First-principles data

H-adsorbed NiSi(001) (MnP prototype, Si-terminated, one adsorbate atom per supercell), terminated with the top layer 0.59 Å above the next ((Ni)) layer, surface cell area 103 Å²; r²SCAN (remark: the bare face reconstructs in this cell); mean Si-H bond length between added atoms and the substrate: 1.49 Å
C1-structure CoSi2(100) with Si termination and one H adatom per simulation cell, surface area per cell: 113 Å²; r²SCAN (remark: the bare face reconstructs in this cell); mean Si-H bond length between added atoms and the substrate: 1.68 Å